Crystal & System & Method & Remark & Result \\
\hline
otherwise hydrogen-terminated 4H-SiC(000$\bar{1}$) surface with steps one bilayer high & reaction CH3Cl(g) → CH3* + Cl* (dissociative adsorption; CH3 goes to the Si atom and Cl to the C atom) at an atom of a step's edge and the lower terrace's nearest (bare Si and bare C), slab model with a 2.62 nm² lateral cell & r2SCAN+rVV10 & - & length of the new C-Si bond in the product 1.90 Å; length of the new Cl-C bond in the product 1.83 Å \\
amorphous Si$_3$N$_4$ film surface with NH$_2$ and NH site densities of 4.3 and 4.3 nm⁻², respectively & reaction BuCCH → C6H10* (in which the surface's Si-N bond parts; BuCCH = 1-hexyne), 1.16 nm² of surface per supercell & r2SCAN+rVV10 & its edge-sharing tetrahedra may be unusually reactive; one patch of a glass that a learned potential made; the slab has a lower form & length of the new C-Si bond in the product 1.85 Å; length of the new C-N bond in the product 1.37 Å \\
otherwise H-covered Si(001)-2×1 with rebonded SB steps & reaction C2H2(g) → C2H2* (addition to dangling bonds; one C atom bonds to each site) at two neighbouring rebonded atoms at a step's foot (bare Si and bare Si), 4.73 nm² cell & r2SCAN+rVV10 & - & length of the new C-Si bond in the product (shorter of two) 1.91 Å; length of the new C-Si bond in the product (longer of two) 1.91 Å \\
amorphous SiO$_2$ with 4.1 OH/nm² & reaction AlMe2(OiPr) → AlC4H10O* + CH3* (AlMe2(OiPr) = isopropoxodimethylaluminium), 1.45 nm² of surface per supercell & r2SCAN+rVV10 & one patch of a glass that a learned potential made; the slab has a lower form & length of the new C-Si bond in the product 1.83 Å \\